[r2SCAN+rVV10] otherwise H-covered Ge(001)-2×1 at ε∥ = −1.5%, reaction Cl* + H* → HCl(g) (recombinative desorption) at the two atoms of one dimer (Ge-Cl and Ge-H), cell cross-section 2.48 nm² parallel to the surface: transition-state interatomic distance of the Cl–H bond made in the reaction = 1.38 Å, TS bond length of the Ge–H bond that is cleaved = 2.18 Å, TS bond length of the Ge–Cl bond that is cleaved = 2.70 Å, lower bound on the imaginary frequency of the transition state = 65 cm⁻¹
[r2SCAN+rVV10] polar orthorhombic (Pca21) HfO₂, (101)-oriented film at -2% biaxial strain, lowest unconstrained polarization-switching path found for 32 formula units (remark: not checked against measurements; the saddle is unconfirmed; its saddle is one of uniform reversal): ferroelectric switching energy barrier = 46.9 meV per formula unit
[ωB97M-V with measured sublimation enthalpies and rev-vdW-DF2's formation energy of the solid] reaction Nb(N(CH3)2)5(g) + 2 SiH3N(CH3)2(g) → NbSi2(s) + 7 CH3NCH2(g) + 13/2 H2(g) (remark: this method missed its lab check): 298 K reaction enthalpy = 5.95 eV
[rev-vdW-DF2//r2SCAN+rVV10] bare Ru(0001) surface, reaction Ru(EtCp)2 → Ru(EtCp)* + EtCp* (Ru(EtCp)2 = bis(ethylcyclopentadienyl)ruthenium), cell footprint 1.01 nm² (remark: r2SCAN+rVV10 missed its lab check on barriers; a higher saddle may lie on the way; a structure isn't fully relaxed; crowded by its periodic images; the adsorbed molecule has a nearly broken bond): activation barrier from the adsorbed state = 1.63 eV